Calculated properties

Q: What does optB88-vdW//rev-vdW-DF2 give for O adatom on the Mo(321) surface with an initial O areal density of 18.9 nm⁻² (cell cross-section 1.11 nm^2) (remark: the same calculation in rev-vdW-DF2 missed its lab check on clean surfaces; the surface itself rearranges; the layer rearranges into a higher form than its reference, and a lower one may exist; an adsorbed state may be short-lived; the layer has a lower arrangement that the search missed; may include a further rebuilding of the surface)?
A: The E_f (vs. H2O(g), H2(g)) is 0.33 eV and the change in adsorption energy relative to the clean surface (positive = weaker binding) is 2.21 eV.